Calculated properties

| Compound | Space group | System | Method | Remark | Surface energy γ [J/m2] |
|---|---|---|---|---|---|
| Ir3Si2 | P-3m1 | (10-12) surface | LDA | - | 2.5 |
| hexagonal Cu2Sn intermetallic | P6_3/mmc, #194 | (10-12) surface | r2SCAN | perhaps lowered by a distortion | 0.0 |
| hexagonal PtPb intermetallic | P6_3/mmc, #194 | (11-20) surface | r2SCAN | - | 0.8 |
| Ba3Rh4Sn4 | I-43m | (211) surface | r2SCAN | - | 0.9 |
| cubic NbMo intermetallic | Fd-3m, #227 | (110) surface | r2SCAN | - | 2.7 |
| SrLa8Sc7O24 | P-1 | (021) surface | r2SCAN | - | 1.0 |
| Nb5N6 | P63/mcm | (11-23) surface | r2SCAN | - | 2.1 |
| NaCuSe2 | Pnnm | (101) surface | r2SCAN | may be polar | 0.3 |
| (20-1) monoclinic barium lanthanum telluride BaLaTe4 surface | C2/m, #12 | - | r2SCAN | - | 0.3 |
| orthorhombic Ti2Zn2Al intermetallic | Cmmm, #65 | (100) surface | r2SCAN | - | 1.9 |
| (11-23) hexagonal barium gold antimonide BaAuSb surface | P6_3/mmc, #194 | - | r2SCAN | - | 0.6 |
| Sr4GaSb | Pmn21 | (110) surface | r2SCAN+rVV10 | - | 0.7 |
| (102) tetragonal cerium nickel silicide CeNi2Si2 surface | I4/mmm, #139 | - | r2SCAN | - | 1.6 |
| (102) tetragonal lanthanum silver antimonide LaAgSb2 surface | P4/nmm, #129 | - | r2SCAN | - | 0.7 |
| tetragonal LiLaBi2 intermetallic | P4/nmm, #129 | (102) surface | r2SCAN+rVV10 | - | 0.8 |
| (102) tetragonal lithium copper aluminum telluride LiCuAl2Te4 surface | I-4, #82 | - | r2SCAN | - | 0.4 |
| (10-12) trigonal BaCu2GeS4 surface | P3_121, #152 | - | r2SCAN+rVV10 | - | 0.7 |
| (30-1) monoclinic yttrium scandium oxide YSc3O6 surface | P2_1/m, #11 | - | r2SCAN | - | 1.2 |
| ThSi2 | I41/amd | (110) surface | PBEsol | - | 1.1 |
| rhombohedral InS (indium monosulfide) | R3m, #160 | (11-20) surface | r2SCAN+rVV10 | - | 0.9 |
| tetragonal LaMg8Al4 intermetallic | I4/mmm, #139 | (310) surface | r2SCAN | - | 0.9 |
| (111) tetragonal BeGeAs2 surface | I-42d, #122 | - | r2SCAN+rVV10 | may be polar | 1.2 |
| (001) monoclinic Cu2CdGeTe3S surface | Cm, #8 | - | r2SCAN | - | 0.3 |
| jeppeite (potassium hexatitanate) | - | (110) surface | r2SCAN | - | 0.8 |
| orthorhombic Hf3Pd3Al2 intermetallic | Cmcm, #63 | (001) surface | r2SCAN | - | 1.6 |
| (11-1) triclinic rubidium copper telluride RbCuTe3 surface | P-1, #2 | - | r2SCAN+rVV10 | perhaps lowered by a distortion | 0.3 |
| hexagonal CsK2 intermetallic | P6_3/mmc, #194 | (11-21) surface | r2SCAN+rVV10 | - | 0.1 |
| PaZrCo | Fddd | (013) surface, no spin | r2SCAN | - | 1.7 |
| hexagonal Ti2Ni3Be intermetallic | P6_3/mmc, #194 | (11-21) surface | r2SCAN | - | 2.5 |
| Pr2NiIr3 | R-3m | (20-25) surface, no spin | r2SCAN | - | 1.7 |
| cubic SrRh4Bi12 intermetallic | Im-3, #204 | (110) surface | r2SCAN+rVV10 | - | 0.9 |
| (010) triclinic MnZr3(P2O7)4 surface | P1, #1 | - | r2SCAN | may be polar | 0.8 |